## ZnSnO3 (space group R32)
rigid-ion Morse (force field) results
isotropic shear modulus μ (Hill approximation): 75.69 GPa
isotropic Young's modulus in the Voigt–Reuss–Hill (VRH) scheme: 196.2 GPa
elastic stiffness c11: 268.9 GPa
elastic stiffness c12: 112.9 GPa
elastic stiffness c13: 97.86 GPa
elastic stiffness c33: 286.0 GPa